DFT results

According to harmonic transition-state theory on RPBE//rev-vdW-DF2, the reaction Mo((CH3)3CN)2(N(CH3)2)2* → Mo(CH3C(CH2)(CH3)N)((CH3)3CN)(N(CH3)2)2* + H* on Mo(110) precovered with 14.3 Zn per nm² (lateral cell area: 1.75 nm²) (remark: may be too fast, as any rise to the separated fragments isn't counted; the reactant is unbound in this method, so this means little) has a log10(k<sub>1</sub>/s⁻¹), forward step, T = 200 °C of -8.9, a log10(k<sub>1</sub>/s⁻¹), forward step, T = 300 °C of -5.2 and a log10(k<sub>1</sub>/s⁻¹), forward step, T = 400 °C of -2.5.
At the harmonic transition-state theory on optB88-vdW//rev-vdW-DF2 level, the reaction CH2C(O)CHCO* → CHC(O)CHCO* + H* on Ru(10-11) (remark: the same calculation in rev-vdW-DF2 missed its lab check on barriers) shows a log10(k<sub>1</sub>/s⁻¹), forward step, T = 200 °C of 4.9, a log10(k<sub>1</sub>/s⁻¹), forward step, T = 300 °C of 6.4, a log10(k<sub>1</sub>/s⁻¹), forward step, T = 400 °C of 7.4 and a log10 of the reverse reaction rate per site in s⁻¹ at unit coverages and 300 °C of 7.0.